Computed values

formula; system; method; remark; activation barrier relative to the adsorbed state [eV]; TS energy relative to separated reactants [eV]
methylated a-SiO2 (SiOCH model) with 2.8 Si-CH3 and 1.4 OH per nm²; reaction O-H* + SiH2I2 → O-SiH2I* + HI, supercell area of 1.45 nm²; HSE06-D3(BJ)//r²SCAN+rVV10; "r2SCAN+rVV10 missed its lab check on barriers; one patch of a glass that a learned potential made; the slab may have a lower form"; 0.94; 0.09